Simulation summary

HISS gives C_O point defect close to the interface of amorphous Al$_2$O$_3$ on amorphous InGaZn$_4$O$_7$ (1.9 Å from interface 1 on the amorphous InGaZn$_4$O$_7$ side) (remark: one site in one model; one charge is only metastable; the glass itself may hold the carrier; includes a wider rearrangement of the stack; an unsure charge correction; the same calculation in HSE06 missed its lab check) a thermodynamic charge-state transition energy (+6/+4) measured from the valence band top of amorphous InGaZn$_4$O$_7$ of 3.82 eV.